With DD-RSH-CAM, we obtain for Ir on the Mo site (Ir_Mo) in 2H-molybdenum disulfide (P63/mmc, no. 194) a shortest Ir–S bond length, q = +1 of 2.32 angstrom, an off-center displacement of Ir (charge state +1) of 0.28 angstrom, a shortest Ir–S bond length, q = 0 of 2.33 angstrom, an off-center displacement of Ir (charge state 0) of 0.27 angstrom, a shortest Ir–S bond length, q = -1 of 2.28 angstrom and an off-center displacement of Ir (charge state -1) of 0.57 angstrom.